## Y2ScMgN [P4/mmm]
DFT (r2SCAN) results
mean Bader charge (Y): 1.24 e
mean Bader charge (Sc): 1.00 e
mean Bader charge (Mg): -1.39 e
mean Bader charge (N): -2.10 e